Simulation summary

1. TlMnF4 (space group C2/c): derived from displacements and Berry phases for the dielectric response (r2SCAN+U) lowest polar phonon frequency 37 cm⁻¹
2. Mn5V4O12 (space group C2/c): derived from displacements and Berry phases for the dielectric response (r2SCAN+U) lowest polar phonon frequency 88 cm⁻¹
3. CuNiO2 (space group C2/m): derived from displacements and Berry phases for the dielectric response (r2SCAN+U) lowest polar phonon frequency 147 cm⁻¹
4. orthorhombic gadolinium indate: derived from displacements and Berry phases for the dielectric response (r2SCAN) lowest polar phonon frequency 84 cm⁻¹
5. Ca2InRuO6 (space group C2/m): derived from displacements and Berry phases for the dielectric response (r2SCAN) lowest polar phonon frequency 88 cm⁻¹